DFT results

InAl5P2As4 [P3m1], at 2 GPa by MS1 => calculated VBM–CBM gap 0.97 eV
AlMg2NaSeS3 [Cm, no. 8], biaxially strained by -1% in the (010) plane by GGA-PBEsol => calculated VBM–CBM gap 3.00 eV
InB2 [P6/mmm, no. 191] by MACE-MPA-0 (machine-learned potential) (remark: doubtful: it relaxed to a cell whose proportions differ from the given one's by over 8%) => single-crystal elastic constant C11 219.9 GPa, single-crystal elastic constant C12 89.83 GPa, single-crystal elastic constant C13 37.65 GPa, single-crystal elastic constant C33 67.84 GPa, single-crystal elastic constant C44 -10.86 GPa
InSc2Al4N7 [R3m], +1% biaxial strain in the (0001) plane by r²SCAN => calculated VBM–CBM gap 2.02 eV